First-principles data

## Ge4 Pb1 Si10 Sn1 (Amm2, #38)
GW (G0W0@r2SCAN) results
calculated smallest direct gap: 1.015 eV

## AuAlO2 (I-42d)
DFT-r2SCAN results
density: 8.250 g cm⁻³
average nearest-neighbor distance: 1.926 angstrom
unit cell dimension a: 4.979 angstrom
cell length c: 8.312 angstrom
mean Au-site bond distance (CN = 4): 2.430 angstrom